{"formula": "3C-SiC", "case": "Sc substitutional on C, charge +3, Sc relaxed off the site, like an interstitial beside a vacancy", "xc": "PBEsol (partly with r2SCAN force constants) + T-matrix", "remark": "not checked against measurements; the defect's scattering is probably a little low; a weak resonance can come from the cell's size; from a small supercell, whose images affect the defect strongly", "frequency of resonant phonon scattering [THz]": 2.3}